rev-vdW-DF2 gives cyclo[CH(SiH₃)CHCHCHCH] on Ru/Si-terminated CsCl-type RuSi(110) (remark: this method missed its lab check) an adsorption energy (negative if bound) of -2.48 eV and a formation energy (against SiH4(g), CH4(g) and H2(g)) of 3.52 eV.
ωB97M-V//r2SCAN+rVV10 predicts that W(CO)₆ on hydroxylated m-HfO₂ (1̄11) with 2.3 on-top OH, 2.3 bridging OH and 2.3 co-adsorbed H₂O molecules per nm² (coverage 0.76 per nm², intact) (remark: not checked against measurements) has an adsorption energy (negative if bound) of -0.70 eV.